First-principles data

AuAg (P4/nmm) by PBEsol+SOC (remark: doubtful) → mean Fermi speed 10.06 10⁵ m/s